First-principles data

crystal, method, E − E_start [eV]
"Si: silicon with 1 C, 2 O and 1 H added, and 1 Si removed, structure 47439b", PBEsol, 0.18